Compound	Case	Method	Remark	¹⁷O quadrupole coupling C_Q (eQV_zz/h) [MHz]	Quadrupole asymmetry parameter η
amorphous InGaZnO4	O atom (neighbours Ga at 1.81 Å (which has 4 O), In at 2.06 Å (4 O), In at 2.15 Å (6 O); 3.75 Å from the defect) at interstitial H (charge -1; as H on metal; nearest metals In at 1.9 Å, In at 2.2 Å, Ga at 2.6 Å, Ga at 2.6 Å and Zn at 2.8 Å)	HSE06 on r2SCAN geometries	such values missed their lab check; a learned potential made the glass; usually not the lowest form at this charge	4.47	0.38